First-principles data

## AgZnGa [I4mm, tetragonal], aluminum incorporated on the zinc sublattice, 1/9 substitution
DFT-PBEsol results
N(E) within ~0.4 eV of E_F: 0.235 states/eV per atom

## Pb4SnSSe4 [R3m, rhombohedral]
PET-MAD-S 1.6 (machine-learned potential) results
E_f: -0.63 eV/atom

## CoNi2Si3 [P21/m]
DFT (r2SCAN) results
length of lattice vector a: 5.553 Å
lattice constant b: 3.207 Å
c-axis length: 7.580 Å
calculated density: 6.442 g/cm3
mean distance to the closest neighbouring atom: 2.320 Å
lattice parameter β (conventional cell): 95.64 deg

## W3MoN4 [Pmn21, orthorhombic], neutral molybdenum vacancy, 32-atom host supercell
MS-B86bl results
N(E) within ~0.4 eV of E_F: 0.439 states/eV per atom

## FeNi2, (001) film, about 9 Å thick, with Pt for the outermost Fe
EV93 results
calculated energy band gap: 0.00 eV

## HfZrSeTe3 [Cm], As substituting for Te (site 2 of 3), 1 in 18
r2SCAN+D3(BJ)-ATM results
N(E) within ~0.4 eV of E_F: 0.171 states/eV per atom

## Fe7Ir [I4/mmm]
DFT-PBEsol results
E_f: 0.00 eV/atom

## Sr8Te3Se3 [C2/m]
PET-OMAD-S (machine-learned potential) results
transverse elastic wave velocity in the polycrystal: 1.987 km s⁻¹
θ_D from elastic constants: 197.2 K